First-principles data

Q: What does rev-vdW-DF2 give for an ordered monolayer of the phosphonic acid C12H11O3P (R-PO(OH)2 → RPO3H* + ½ H2, R = biphenyl-4-yl) on bare (100)-oriented TiN surface (remark: not checked against measurements; a small difference, which magnifies errors)?
A: The ΔE_rxn per additional molecule for a coverage change from 3.20 to 3.74 nm⁻² (exothermic if negative) is -4.7 eV and the ΔE_rxn per additional molecule for a coverage change from 3.74 to 4.48 nm⁻² (exothermic if negative) is -2.8 eV.